Computed values

a-InGaZnO4 model prepared by cooling at 3 K/ps, Ga atom (bonded to 4 O; to 5 O without the defect; 2.14 Å from the defect) at an O vacancy (charge +2; the missing O was bonded to 2 Ga and 2 Zn; nearest metals Ga at 2.1 Å, Zn at 2.2 Å, Zn at 2.3 Å, Ga at 2.3 Å and In at 3.4 Å); r²SCAN (remark: not checked against measurements; a learned potential made the glass; without the cell's charged background, about 0.2 eV higher per unit of positive charge; with the core hole its sign may differ); initial-state Ga 1s core-level shift (CLS) from the mean Ga binding energy in the defect-free film -0.09 eV; initial-state Ga 1s core-level binding energy shift relative to the same atom in the defect-free structure 0.52 eV
amorphous mixed oxide of indium, gallium and zinc in the atomic proportions 1:3:6, Ga atom (bonded to 4 O; 3.21 Å from the defect) at interstitial H (charge +1; as a hydroxyl; nearest metals Ga at 2.4 Å, Zn at 2.6 Å, Zn at 2.7 Å, Zn at 2.8 Å and Ga at 3.2 Å); r²SCAN (remark: not checked against measurements; a learned potential made the glass; without the cell's charged background, about 0.2 eV higher per unit of positive charge; with the core hole its sign may differ); initial-state Ga 1s core-level shift (CLS) from the mean Ga binding energy in the defect-free film -0.17 eV; initial-state Ga 1s core-level binding energy shift relative to the same atom in the defect-free structure -0.12 eV
amorphous mixed oxide of indium, gallium and zinc in the atomic proportions 3:1:2, Ga atom (bonded to 5 O; 2.79 Å from the defect) at interstitial H (charge +1; as a hydroxyl; nearest metals Zn at 2.2 Å, Ga at 2.5 Å, Ga at 2.8 Å, Zn at 2.8 Å and In at 3.0 Å); r²SCAN (remark: not checked against measurements; a learned potential made the glass; without the cell's charged background, about 0.2 eV higher per unit of positive charge; with the core hole its sign may differ); initial-state Ga 1s core-level shift (CLS) from the mean Ga binding energy in the defect-free film -0.30 eV; initial-state Ga 1s core-level binding energy shift relative to the same atom in the defect-free structure 0.03 eV
amorphous Ga2O3, Ga atom (bonded to 6 O; 3.27 Å from the defect) at an O vacancy holding two H (charge +2; as one H on metal and a hydroxyl; the missing O was bonded to 3 Ga; nearest metals Ga at 1.8 Å, Ga at 1.8 Å, Ga at 2.6 Å, Ga at 3.1 Å and Ga at 3.5 Å); r²SCAN (remark: not checked against measurements; a learned potential made the glass; without the cell's charged background, about 0.2 eV higher per unit of positive charge; with the core hole its sign may differ); initial-state Ga 1s core-level shift (CLS) from the mean Ga binding energy in the defect-free film -0.30 eV; initial-state Ga 1s core-level binding energy shift relative to the same atom in the defect-free structure 0.22 eV
gallium zinc oxide (amorphous, 1 Ga per 2 Zn), Ga atom (bonded to 4 O; 3.76 Å from the defect) at an O vacancy (charge +2; the missing O was bonded to 1 Ga and 2 Zn; nearest metals Zn at 2.1 Å, Ga at 2.5 Å, Zn at 2.5 Å, Ga at 2.6 Å and Ga at 3.7 Å); r²SCAN (remark: not checked against measurements; a learned potential made the glass; without the cell's charged background, about 0.2 eV higher per unit of positive charge; with the core hole its sign may differ); initial-state Ga 1s core-level shift (CLS) from the mean Ga binding energy in the defect-free film -0.06 eV; initial-state Ga 1s core-level binding energy shift relative to the same atom in the defect-free structure -0.10 eV
amorphous mixed oxide of indium, gallium and zinc in the atomic proportions 5:1:3, Ga atom (bonded to 4 O; 3.52 Å from the defect) at an O vacancy (charge 0; the missing O was bonded to 2 In, 1 Ga and 1 Zn; nearest metals Ga at 1.8 Å, In at 2.1 Å, In at 2.1 Å, Zn at 2.5 Å and Ga at 3.5 Å); r²SCAN (remark: not checked against measurements; a learned potential made the glass; with the core hole its sign may differ); initial-state Ga 1s core-level shift (CLS) from the mean Ga binding energy in the defect-free film 0.06 eV; initial-state Ga 1s core-level binding energy shift relative to the same atom in the defect-free structure -0.25 eV
indium gallium oxide (amorphous, 1 In per 2 Ga), Ga atom (bonded to 6 O; 3.81 Å from the defect) at interstitial H (charge +1; as a hydroxyl; nearest metals Ga at 2.5 Å, Ga at 2.5 Å, Ga at 2.7 Å, Ga at 3.3 Å and Ga at 3.5 Å); r²SCAN (remark: not checked against measurements; a learned potential made the glass; without the cell's charged background, about 0.2 eV higher per unit of positive charge; with the core hole its sign may differ); initial-state Ga 1s core-level shift (CLS) from the mean Ga binding energy in the defect-free film -0.33 eV; initial-state Ga 1s core-level binding energy shift relative to the same atom in the defect-free structure 0.07 eV
amorphous Ga-Zn oxide (Ga:Zn = 5:1), Ga atom (bonded to 4 O; 3.20 Å from the defect) at interstitial H (charge -1; as a hydroxyl; nearest metals Ga at 2.5 Å, Ga at 2.6 Å, Ga at 2.6 Å, Ga at 2.7 Å and Ga at 2.8 Å); r²SCAN (remark: not checked against measurements; a learned potential made the glass; metals trap two of the electrons, and in HSE06 such forms are almost never as stable as charge +1; without the cell's charged background, about 0.2 eV higher per unit of positive charge; with the core hole its sign may differ); initial-state Ga 1s core-level shift (CLS) from the mean Ga binding energy in the defect-free film -0.19 eV; initial-state Ga 1s core-level binding energy shift relative to the same atom in the defect-free structure 0.18 eV
amorphous mixed oxide of indium, gallium and zinc in the atomic proportions 4:1:1, Ga atom (with a share of the trapped electrons; neighbours O at 1.88, 1.89 and 1.98 Å; nearest metal In at 2.66 Å; 1.42 Å from the defect) at an O vacancy (charge 0; the missing O was bonded to 1 In and 2 Ga; nearest metals Ga at 1.4 Å, In at 1.9 Å, Ga at 2.0 Å, In at 3.5 Å and In at 3.6 Å); r²SCAN (remark: not checked against measurements; a learned potential made the glass; with the core hole its sign may differ); initial-state Ga 1s core-level shift (CLS) from the mean Ga binding energy in the defect-free film 0.23 eV; initial-state Ga 1s core-level binding energy shift relative to the same atom in the defect-free structure 0.39 eV
amorphous In-Ga-Zn oxide (In:Ga:Zn = 1:4:1), Ga atom (bonded to 5 O; 2.78 Å from the defect) at an O vacancy holding two H (charge 0; as two H on metals; the missing O was bonded to 3 Ga; nearest metals Ga at 1.8 Å, Ga at 2.0 Å, Ga at 2.4 Å, Ga at 2.8 Å and Zn at 3.2 Å); r²SCAN (remark: not checked against measurements; a learned potential made the glass; with the core hole its sign may differ); initial-state Ga 1s core-level shift (CLS) from the mean Ga binding energy in the defect-free film 0.04 eV; initial-state Ga 1s core-level binding energy shift relative to the same atom in the defect-free structure -0.12 eV
indium gallium oxide (amorphous, 1 In per 1 Ga), Ga atom (bonded to 4 O; 2.42 Å from the defect) at an O vacancy holding two H (charge +2; as one H on metal and a hydroxyl; the missing O was bonded to 1 In and 2 Ga; nearest metals Ga at 1.8 Å, Ga at 1.9 Å, In at 2.4 Å, Ga at 3.4 Å and In at 3.8 Å); r²SCAN (remark: not checked against measurements; a learned potential made the glass; without the cell's charged background, about 0.2 eV higher per unit of positive charge; with the core hole its sign may differ); initial-state Ga 1s core-level shift (CLS) from the mean Ga binding energy in the defect-free film 0.49 eV; initial-state Ga 1s core-level binding energy shift relative to the same atom in the defect-free structure 0.43 eV
gallium zinc oxide (amorphous, 2 Ga per 1 Zn), Ga atom (bonded to 4 O; 3.75 Å from the defect) at interstitial H (charge -1; as a hydroxyl; nearest metals Zn at 2.4 Å, Zn at 2.5 Å, Zn at 2.6 Å, Zn at 2.8 Å and Ga at 2.8 Å); r²SCAN (remark: not checked against measurements; a learned potential made the glass; metals trap two of the electrons, and in HSE06 such forms are almost never as stable as charge +1; includes a lasting rearrangement of the glass; without the cell's charged background, about 0.2 eV higher per unit of positive charge; with the core hole its sign may differ); initial-state Ga 1s core-level shift (CLS) from the mean Ga binding energy in the defect-free film 0.09 eV; initial-state Ga 1s core-level binding energy shift relative to the same atom in the defect-free structure 0.06 eV
amorphous In-Ga oxide (In:Ga = 1:5), Ga atom (bonded to 5 O; 2.27 Å from the defect) at interstitial H (charge -1; as a hydroxyl; nearest metals Ga at 2.3 Å, Ga at 2.4 Å, In at 2.6 Å, Ga at 2.8 Å and Ga at 3.0 Å); r²SCAN (remark: not checked against measurements; a learned potential made the glass; metals trap two of the electrons, and in HSE06 such forms are almost never as stable as charge +1; without the cell's charged background, about 0.2 eV higher per unit of positive charge; with the core hole its sign may differ); initial-state Ga 1s core-level shift (CLS) from the mean Ga binding energy in the defect-free film -0.07 eV; initial-state Ga 1s core-level binding energy shift relative to the same atom in the defect-free structure -0.20 eV
amorphous mixed oxide of indium, gallium and zinc in the atomic proportions 1:1:2, Ga atom (bonded to 4 O; 2.91 Å from the defect) at interstitial H (charge +1; as a hydroxyl; nearest metals In at 2.5 Å, In at 2.6 Å, Zn at 2.7 Å, In at 2.8 Å and Zn at 2.8 Å); r²SCAN (remark: not checked against measurements; a learned potential made the glass; without the cell's charged background, about 0.2 eV higher per unit of positive charge; with the core hole its sign may differ); initial-state Ga 1s core-level shift (CLS) from the mean Ga binding energy in the defect-free film -0.17 eV; initial-state Ga 1s core-level binding energy shift relative to the same atom in the defect-free structure 0.02 eV
amorphous mixed oxide of indium, gallium and zinc in the atomic proportions 1:3:2, Ga atom (bonded to 4 O; 3.64 Å from the defect) at an O vacancy holding one H (charge +1; as H on metal; the missing O was bonded to 3 Ga; nearest metals Ga at 1.7 Å, Ga at 2.0 Å, Ga at 2.2 Å, Ga at 3.5 Å and Ga at 3.5 Å); r²SCAN (remark: not checked against measurements; a learned potential made the glass; without the cell's charged background, about 0.2 eV higher per unit of positive charge; with the core hole its sign may differ); initial-state Ga 1s core-level shift (CLS) from the mean Ga binding energy in the defect-free film -0.30 eV; initial-state Ga 1s core-level binding energy shift relative to the same atom in the defect-free structure 0.08 eV
indium gallium oxide (amorphous, 3 In per 1 Ga), Ga atom (neighbours O at 1.79, 1.84, 1.85 and 1.91 Å; nearest metal In at 2.98 Å), quenched structure 2, no defects; r²SCAN (remark: not checked against measurements; a learned potential made the glass); initial-state Ga 1s core-level shift (CLS) from the mean Ga binding energy in the defect-free film -0.19 eV
amorphous In-Ga-Zn oxide (In:Ga:Zn = 1:1:4), Ga atom (bonded to 4 O; 3.97 Å from the defect) (the lower in shift of 2 such) at an O vacancy holding one H (charge -1; as H on metal; the missing O was bonded to 4 Zn; nearest metals Zn at 1.5 Å, Zn at 1.7 Å, In at 2.1 Å, Zn at 2.7 Å and Zn at 3.3 Å); r²SCAN (remark: not checked against measurements; a learned potential made the glass; it may ionize in a larger cell; metals trap two of the electrons, and in HSE06 such forms are almost never as stable as charge +1; without the cell's charged background, about 0.2 eV higher per unit of positive charge; with the core hole its sign may differ); initial-state Ga 1s core-level shift (CLS) from the mean Ga binding energy in the defect-free film -0.18 eV; initial-state Ga 1s core-level binding energy shift relative to the same atom in the defect-free structure -0.02 eV
amorphous In-Ga-Zn oxide (In:Ga:Zn = 2:2:1), Ga atom (bonded to 4 O; 3.80 Å from the defect) at interstitial H (charge +1; as a hydroxyl; nearest metals Zn at 2.4 Å, Zn at 2.6 Å, In at 2.7 Å, In at 2.7 Å and In at 2.8 Å); r²SCAN (remark: not checked against measurements; a learned potential made the glass; without the cell's charged background, about 0.2 eV higher per unit of positive charge; with the core hole its sign may differ); initial-state Ga 1s core-level shift (CLS) from the mean Ga binding energy in the defect-free film 0.14 eV; initial-state Ga 1s core-level binding energy shift relative to the same atom in the defect-free structure -0.07 eV